DFT results

According to r2SCAN meta-GGA, Sn on the Al site at the Σ3 (112)[1-10] symmetric tilt grain boundary of CsCl-type RuAl (segregant areal density 1.15 nm^-2) (remark: not checked against measurements) has a segregation energy relative to the equivalent site in bulk RuAl (negative if bound), most stable site of -0.08 eV.